{"formula": "In6RhCl3", "sg": "R-3c", "xc": "r²SCAN+rVV10", "heat of formation [eV/atom]": -0.55}
{"formula": "ScNbAl6", "sg": "P4/mmm", "xc": "DFT-r2SCAN", "heat of formation [eV/atom]": -0.40}
{"formula": "Ag2MnWO6", "sg": "Fm-3m", "xc": "DFT-r2SCAN", "heat of formation [eV/atom]": -1.48}
{"formula": "Ba3Co2Gd2O10", "sg": "P321, No. 150", "xc": "DFT-r2SCAN", "heat of formation [eV/atom]": -2.52}
{"formula": "CoNa2P", "sg": "P4/nmm, No. 129", "xc": "DFT-r2SCAN", "heat of formation [eV/atom]": -0.35}
{"formula": "CaClCsI2", "sg": "P4/mmm, No. 123", "xc": "r²SCAN+rVV10", "heat of formation [eV/atom]": -2.11}
{"formula": "lithiated spinel LiO2V", "xc": "DFT-r2SCAN", "heat of formation [eV/atom]": -2.54}
{"formula": "Bi2LuTe3U3", "sg": "P6_3/mcm, No. 193", "xc": "r²SCAN+rVV10", "heat of formation [eV/atom]": -0.82}
{"formula": "SbBrF2", "sg": "P21/c", "xc": "r²SCAN+D4", "heat of formation [eV/atom]": -1.86}
{"formula": "CaO2 (calcium peroxide)", "sg": "Pna2_1, No. 33", "xc": "DFT-r2SCAN", "heat of formation [eV/atom]": -2.16, "expt.": "CaO2 (CaC2 type, I4/mmm): formation enthalpy -157.5 kcal/mol (298 K)"}
{"formula": "SrCaGe", "sg": "Pnma", "xc": "DFT-HSE06", "heat of formation [eV/atom]": -0.66}
{"formula": "BeCFLiO3", "sg": "P31c, No. 159", "xc": "DFT-HSE06", "heat of formation [eV/atom]": -2.32}
{"formula": "BaBr5La", "sg": "P2_1/m, No. 11", "xc": "r²SCAN+rVV10", "heat of formation [eV/atom]": -2.32}
{"formula": "orthorhombic perovskite CeLuO3", "xc": "DFT-r2SCAN", "heat of formation [eV/atom]": -3.74}
{"formula": "C2CoSc2", "sg": "Immm, No. 71", "case": "spin-unpolarized", "xc": "DFT-r2SCAN", "heat of formation [eV/atom]": -0.24}
{"formula": "BaIn2Te4", "sg": "I422, No. 97", "xc": "r²SCAN+rVV10", "heat of formation [eV/atom]": -0.95}
{"formula": "Cl6CuMnRb2", "sg": "C2/m, No. 12", "xc": "r²SCAN+U+rVV10", "heat of formation [eV/atom]": -1.65}
{"formula": "Cs3Sb (cesium antimonide)", "sg": "Pm-3m, No. 221", "xc": "DFT-r2SCAN", "heat of formation [eV/atom]": -0.36}
{"formula": "Hg2Na", "sg": "P6/mmm, No. 191", "xc": "DFT-r2SCAN", "heat of formation [eV/atom]": -0.27, "expt.": "formation enthalpy -75 kJ/mol"}
{"formula": "ordered Mg0.25Zn0.75Se", "sg": "I-42m, No. 121", "xc": "DFT-HSE06", "heat of formation [eV/atom]": -1.00}
{"formula": "FeLi2O3", "sg": "P-1, No. 2", "xc": "r²SCAN+U", "heat of formation [eV/atom]": -1.86}
{"formula": "IPrS", "sg": "P2_1/c, No. 14", "xc": "DFT-PBE", "heat of formation [eV/atom]": -1.79}
{"formula": "B2Os2Th", "sg": "Fddd, No. 70", "xc": "DFT-r2SCAN", "heat of formation [eV/atom]": -0.57}
{"formula": "Ba6MgSnO2", "sg": "Fm-3m", "xc": "r²SCAN+rVV10", "heat of formation [eV/atom]": -1.39}